PBEsol predicts that Cd substituting for Al in In2GaAlN4 (space group P3m1) (1 in 4) has an energy of substitution of 4.67 eV.
PBEsol gives a S substitutional on N in cubic Ge3N4 (space group I-43d) (1 in 16) (remark: doubtful) an energy of substitution of 2.51 eV.